DFT results

FeZr₂Sc (space group Pnma), (1 1 0)-oriented surface, 7.7 Å thick / DFT-r2SCAN / surface energy γ 1.8 J/m2
AlGa₂Pd₂ (space group P3̄m1), (112̄0)-oriented surface, 8.4 Å thick / DFT-PBEsol / surface energy γ 1.3 J/m2
Ti3Ga2N (space group P4132), (001) surface, 6.8 Å film / PET-MAD-S 1.6 (machine-learned potential) / surface energy γ 2.1 J/m2
SnPb₂SeTe₂ (space group P3m1), (112̄0)-oriented surface, 6.7 Å thick / DFT-HSE06 / surface energy γ 0.4 J/m2
InIr₂U₂ (space group P4/mbm), (1 0 0)-oriented surface, 3.8 Å thick / DFT-PBEsol / surface energy γ 1.9 J/m2
Ba2HfOS3 (space group Immm), (010) surface, 7.5 Å film / DFT-r2SCAN / surface energy γ 0.8 J/m2
AlAu₂Pd₂ (space group I4/mmm), (1 0 1)-oriented surface, 8.6 Å thick / r²SCAN+SOC (remark: doubtful: it includes the strain energy of another functional's geometry) / surface energy γ 1.5 J/m2
WVGe₄ (space group C2/m), (1 1 0)-oriented surface, 12.2 Å thick / DFT-r2SCAN / surface energy γ 1.6 J/m2
YNiGa (space group Pnma), (010) surface, 4.2 Å film / HSE12 (remark: doubtful: it includes the strain energy of another functional's geometry) / surface energy γ 1.4 J/m2
Cu₈Ti (space group I4/mmm), (1 1 0)-oriented surface, 10.9 Å thick / DFT-r2SCAN / surface energy γ 1.6 J/m2
AgPdSrBa (space group F4̄3m), (1 1 0)-oriented surface, 13.5 Å thick / DFT-HSE06 (remark: doubtful: it includes the strain energy of another functional's geometry) / surface energy γ 0.4 J/m2
Pd2Ge3 (space group Pnma), (001) surface, 9.5 Å film / optPBE-vdW (remark: doubtful: it includes the strain energy of another functional's geometry) / surface energy γ 1.1 J/m2
In2PAs (space group Pmn21), (100) surface, 4.2 Å film / DFT-HSE06 / surface energy γ 0.5 J/m2
Mg2CdZn2S5 (space group I-4m2), (100) surface, 3.9 Å film / HSEsol (remark: doubtful: it includes the strain energy of another functional's geometry) / surface energy γ 0.5 J/m2
CaCu2GeSe4 (space group I-42m), (100) surface, 15.2 Å film / r²SCAN+rVV10+SOC (remark: doubtful: it includes the strain energy of another functional's geometry) / surface energy γ 0.8 J/m2
Zn₂Hg₂CdTe₅ (space group R3m), (0 1 0)-oriented surface, 6.7 Å thick / DFT-HSE06 / surface energy γ 0.2 J/m2
WHfS₄ (space group P2₁), (1 0 0)-oriented surface, 5.6 Å thick / DFT-r2SCAN (remark: doubtful: it includes the strain energy of another functional's geometry) / surface energy γ 0.0 J/m2
HgK₂Cl₄ (space group C2/m), (0 0 1)-oriented surface, 13.8 Å thick / MACE-MPA-0+D3(BJ) (machine-learned potential) / surface energy γ 0.2 J/m2
Mg₃SSe₂ (space group Immm), (1 0 0)-oriented surface, 7.6 Å thick / DFT-HSE06 / surface energy γ 0.8 J/m2
AlGaS₂Se (space group Cm), (0 1 0)-oriented surface, 11.2 Å thick / DFT-PBEsol / surface energy γ 0.4 J/m2
Ge₅Si₃C₂ (space group Imm2), (0 1 0)-oriented surface, 7.3 Å thick / r²SCAN+SOC (remark: doubtful: it includes the strain energy of another functional's geometry) / surface energy γ 1.0 J/m2
AlCr (space group Imma), (1 1 0)-oriented surface, 3.7 Å thick / DFT-HSE06 (remark: doubtful: it includes the strain energy of another functional's geometry) / surface energy γ 2.5 J/m2
MoTiC (space group R3m), (112̄0)-oriented surface, 6.0 Å thick / DFT-PBEsol / surface energy γ 3.4 J/m2
AgZnVO4 (space group I-4), (100) surface, 12.6 Å film / DFT-PBEsol / surface energy γ 0.5 J/m2
RhIrBaB₂ (space group I4̄m2), (1 0 0)-oriented surface, 5.8 Å thick / SevenNet-l3i5 (machine-learned potential) / surface energy γ 1.3 J/m2
Sc4SiTe3 (space group I4/mmm), (100) surface, 11.4 Å film / GAM (remark: doubtful: it includes the strain energy of another functional's geometry) / surface energy γ 0.2 J/m2
Au7Cu2 (space group P-62m), (10-10) surface, 6.7 Å film / DFT-HSE06 (remark: doubtful: it includes the strain energy of another functional's geometry) / surface energy γ 1.0 J/m2
CrZrTaC3 (space group Imm2), (010) surface, 8.9 Å film / DFT-HSE06 (remark: doubtful: it includes the strain energy of another functional's geometry) / surface energy γ 1.7 J/m2
RuCuAl3 (space group I4mm), (110) surface, 6.6 Å film / DFT-PBEsol / surface energy γ 1.4 J/m2
MnTiO₄ (space group I4̄m2), (1 0 0)-oriented surface, 7.4 Å thick / vdW-DF-C09 (remark: doubtful: it includes the strain energy of another functional's geometry) / surface energy γ 1.0 J/m2
Sc4PtCu2Ga (space group R-3m), (10-10) surface, 6.6 Å film / PET-OMAD-S (machine-learned potential) / surface energy γ 1.5 J/m2
Mo₃V₅ (space group P4/mmm), (1 1 0)-oriented surface, 6.4 Å thick / MACE-MPA-0 (machine-learned potential) / surface energy γ 2.7 J/m2